DFT results

We ran r²SCAN+rVV10 on triclinic CsKSnTe₂Se (space group P1̄) and found that its band centre from the valence band top (filled shells, Se 4p) is -1.34 eV.

When monoclinic Rb₂Y₂PaS₆ (space group C2/m) is calculated with r²SCAN+rVV10 shifted to the HSE06 gap, the refractive index at 589 nm (perpendicular to the ab plane) is 2.06, the refractive index at 589 nm (along b) is 2.55 and the refractive index at 589 nm (along a) is 2.56.

When Sc4Ir2Pt (space group R-3m) is calculated with r2SCAN, the plasma frequency is 4.11 eV, the rms Fermi velocity is 4.92 ×10⁵ m/s, the resistivity times mean free path is 14.8 ×10⁻¹⁶ Ω m², the lowest plasma frequency is 4.09 eV, the highest plasma frequency is 4.15 eV and the resistivity times mean free path along best axis is 14.3 ×10⁻¹⁶ Ω m².

When monoclinic Sc₄SiPTe₂ (space group P2/m) is calculated with r2SCAN, the reflectance (450 nm) is 36 %, the reflectance (550 nm) is 37 %, the reflectance (633 nm) is 42 % and the reflectance (650 nm) is 42 %.

We ran r²SCAN+rVV10 on CaB2Se6 (space group Cmce) and found that its bulk over shear modulus is 2.16, its longitudinal sound speed is 3.30 km/s, its transverse sound speed is 1.77 km/s, its mean sound speed is 1.97 km/s, its Debye temperature is 205 K and its minimum lattice thermal conductivity is 0.46 W/(m K).

When tetragonal Zr₂AgZn₂ (space group P4/mbm) is calculated with r2SCAN, the absorption of a small sphere in water (400 to 700 nm) is 18 μm²/μm³ and the absorption of a small sphere in water (700 to 1350 nm) is 5.4 μm²/μm³.

We ran r²SCAN+rVV10 on tetragonal CoIn₂Te₄ (space group I4̄2m) and found that its sizes of spin moments (with spin-orbit coupling, Co) is 2.30 μB.

When Ag2GeO3 (space group P212121) is calculated with r2SCAN, the elastic constant (C11) is 120 GPa, the elastic constant (C12) is 80.3 GPa, the elastic constant (C13) is 91.1 GPa, the elastic constant (C22) is 90.9 GPa, the elastic constant (C23) is 77.7 GPa and the elastic constant (C33) is 114 GPa.

When monoclinic CaIrZnSn (space group C2/m) is calculated with r2SCAN, the absorption of a small sphere in water (400 to 700 nm) is 22 μm²/μm³ and the absorption of a small sphere in water (700 to 1350 nm) is 5.8 μm²/μm³.

We ran r2SCAN on the Mössbauer hyperfine parameters of 119Sn in hexagonal La₃Co₃Sn (space group P6₃/m) and found that its isomer shift against CaSnO3 or SnO2 (Sn) is 2.05 mm/s, its quadrupole splitting (Sn) is -1.57 mm/s, its field gradient Vzz (Sn) is 18.9 ×10²¹ V/m² and its field gradient's asymmetry (Sn) is 0.04.

We ran r²SCAN+rVV10 on monoclinic hydrazine bisborane (H₁₀B₂N₂) (space group Pc) and found that its nearest neighbours (N–H) is 1.02 Å and its nearest neighbours (H–B) is 1.21 Å.

We ran r²SCAN+rVV10 on monoclinic Ba₈Rh₂F (space group C2/m) (remark: metallic, and in good metals electrons carry most of the heat) and found that its bulk over shear modulus is 1.98, its longitudinal sound speed is 1.93 km/s, its transverse sound speed is 1.06 km/s, its mean sound speed is 1.18 km/s, its Debye temperature is 99 K and its minimum lattice thermal conductivity is 0.18 W/(m K).

When cubic Cs₄BaU₃S₁₂ (space group Im3̄m) is calculated with r²SCAN+rVV10, the electrons per atom (filled shells, Cs 5p) is 6.0, the band centre from the valence band top (filled shells, Cs 5p) is -7.46 eV, the electrons per atom (filled shells, Ba 5p) is 5.9, the band centre from the valence band top (filled shells, Ba 5p) is -12.10 eV, the electrons per atom (filled shells, U 6d) is 2.9 and the electrons per atom (filled shells, U 5f) is 2.8.

When monoclinic MgCrAs₂O₇ (space group P2₁/c) is calculated with r²SCAN+U, the electrons per atom (filled shells, O 2p) is 4.9 and the band centre from the valence band top (filled shells, O 2p) is -4.93 eV.

When orthorhombic La₂Ni₂Rh (space group Immm) is calculated with r2SCAN, the absorption of a small sphere in water (400 to 700 nm) is 12 μm²/μm³ and the absorption of a small sphere in water (700 to 1350 nm) is 4.6 μm²/μm³.

When Sn3IrS8 (space group C2/m) is calculated with r²SCAN+rVV10, the mean Bader charge (Sn) is 1.61 e, the mean Bader charge (Ir) is 0.68 e and the mean Bader charge (S) is -0.69 e.

When orthorhombic Ca₃Pd₃Ag (space group Cmcm) is calculated with r2SCAN, the mean Bader charge (Ca) is 1.36 e, the mean Bader charge (Pd) is -1.19 e and the mean Bader charge (Ag) is -0.51 e.

We ran r2SCAN on orthorhombic ZrNb₂C₂ (space group Immm) and found that its states at the Fermi level is 0.29 per eV per atom.

We ran r²SCAN+U+rVV10 on monoclinic MnGa₂Br₆Cl₂ (space group C2/m) and found that its field gradient Vzz (Mn) is 0.81 ×10²¹ V/m², its field gradient's asymmetry (Mn) is 0.78, its quadrupole coupling size (Mn) is 6.45 MHz, its highest NQR line (Mn) is 1.77 MHz, its field gradient Vzz (Ga) is -4.35 ×10²¹ V/m² and its field gradient's asymmetry (Ga) is 0.18.

We ran r²SCAN shifted to the HSE06 gap+SOC on orthorhombic Ra₃SrTe₄ (space group Cmmm) and found that its calculated onset above band gap is 0.26 eV, its onset of direct absorption at 10 per μm is 3.22 eV, its direct absorption at 589 nm is 0.00 per μm and its efficiency of an ideal solar cell 0.5 μm thick by direct absorption is 12.8 %.

We ran r²SCAN+rVV10 on C5H7N3 (space group P212121) and found that its shear modulus is 8.6 GPa, its Young's modulus is 22.2 GPa, its Poisson ratio is 0.29, its density is 1.47 g/cm³, its hydrostatic bulk modulus is 15.7 GPa and its universal anisotropy index is 2.9.

We ran r2SCAN on monoclinic Mn₄Ni₄GeSi₃ (space group Pm) and found that its states at the Fermi level per eV per atom of its element (Mn 3d) is 0.41, its states at the Fermi level per eV per atom of its element (Ni 3d) is 0.22, its states at the Fermi level per eV per atom of its element (Ge 4s) is 0.023, its states at the Fermi level per eV per atom of its element (Ge 4p) is 0.17 and its states at the Fermi level per eV per atom of its element (Si 3p) is 0.17.

When monoclinic Ta₃Nb₄W₂ (space group C2/m) is calculated with r2SCAN, the states at the Fermi level is 1.04 per eV per atom.

When monoclinic K₂CaCeTe₄ (space group P2/m) is calculated with r²SCAN+rVV10, the electron mass (along b) is 14 m_e.